First-principles data

Hf–O bond cleavage by HF in the hafnium silicate cluster model Hf(OSiH3)2(OH)-OSiH3 in aqueous solution, with 3 extra explicit water molecules and 1 M etchant, route where the new group first attaches to the metal | LC-ωPBE-D3(BJ)/SMD//B3LYP-D4 (remark: this method missed its lab check; the change with temperature is unreliable; the metal has fewer neighbors than in many solids, so may react far more easily than its film; the metal may hold too few waters; ωB97M-V's barriers on metals are below measured ones; forms with a further bridge, which can be much lower, were left out) | lg(k/s⁻¹) per bond from Eyring theory at 80 °C and c(etchant) = 1 mol/L: 3.5
oxidation of the Ge–H bond of GeH3-H in aqueous H2O2/HF solution, microsolvated by 3 additional waters, 1 M etchant with its components preassociated, oxidation in a single step | r2SCAN-D4/SMD//B3LYP-D4 (remark: this method missed its lab check; the change with temperature is unreliable; B3LYP-D4 and ωB97M-V disagree, so the saddle may be misplaced; ωB97M-V's barriers for Ge and SiGe are far above those from measured etch rates) | log10 of the Eyring rate constant per bond (s⁻¹) at 80 °C and 1 M preassociated etchant: -0.9
aqueous cleavage of the Si-N bond of Si(OPO(OH)2)(OH)2-NHSiH3 (a cluster model of nitride in phosphoric acid) by H2PO4⁻, with 3 extra explicit water molecules and 1 M etchant, via an associative route | LC-ωPBE-D3(BJ)/SMD//B3LYP-D4 (remark: this method missed its lab check; the change with temperature is unreliable; ωB97M-V's Si-N barriers are far below those from measured etch rates) | lg(k/s⁻¹) per bond from Eyring theory at 80 °C and c(etchant) = 1 mol/L: 7.4 | lg(k/s⁻¹) per bond from Eyring theory at 160 °C and c(etchant) = 1 mol/L: 8.4
Si-C bond rupture in the SiF3-C2H5 model cluster by OH⁻(aq), representing a pristine or plasma-processed low-k film, with 3 extra explicit water molecules and 1 M etchant, via an associative route | ωB97M-V/C-PCM//B3LYP-D4 (remark: this method missed its lab check; the change with temperature is unreliable) | lg(k/s⁻¹) per bond from Eyring theory at 80 °C and c(etchant) = 1 mol/L: -8.0
wet-etch reaction in which aqueous HF2⁻ breaks the Si-Si bond of silicon modeled as a SiF3-SiH(SiH3)2 cluster, with 3 extra explicit water molecules and 1 M etchant, via an associative route | LC-ωPBE-D3(BJ)/SMD//B3LYP-D4 (remark: this method missed its lab check; the change with temperature is unreliable) | lg(k/s⁻¹) per bond from Eyring theory at 80 °C and c(etchant) = 1 mol/L: 2.5
the aqueous cleavage of the Hf-O bond of Hf(OH)3-OY(OH)2(H2O) (a cluster model of doped or mixed HfO2) by water, 3 further explicit waters, in pure water, hydrolysis | LC-ωPBE-D3(BJ)/SMD//B3LYP-D4 (remark: this method missed its lab check; the change with temperature is unreliable; the metal has fewer neighbors than in many solids, so may react far more easily than its film; the metal may hold too few waters; ωB97M-V's barriers on metals are below measured ones; forms with a further bridge, which can be much lower, were left out) | per-bond log10 TST rate (rate in s⁻¹) in water alone at T = 80 °C: 6.1 | per-bond log10 TST rate (rate in s⁻¹) in water alone at T = 160 °C: 7.5
aqueous-phase oxidation by H2O2 of the Si-H bond in silicon modeled as a Si(SiH3)3-H cluster, oxidation by a one-step mechanism, 1 mol dm⁻³ etchant, 6 explicit water molecules added | ωB97M-V/C-PCM//B3LYP-D4 (remark: this method missed its lab check; the change with temperature is unreliable) | lg(k/s⁻¹) per bond from Eyring theory at 80 °C and c(etchant) = 1 mol/L: -11.1
reaction of HF with Si(OH)3–N(CH3)SiH3 (model compound for SiCN) that cleaves the Si–N linkage in aqueous solution, with 3 extra explicit water molecules and 1 M etchant, via an associative route | ωB97M-V/C-PCM//B3LYP-D4 (remark: this method missed its lab check; the change with temperature is unreliable; ωB97M-V's Si-N barriers are far below those from measured etch rates) | lg(k/s⁻¹) per bond from Eyring theory at 80 °C and c(etchant) = 1 mol/L: 5.7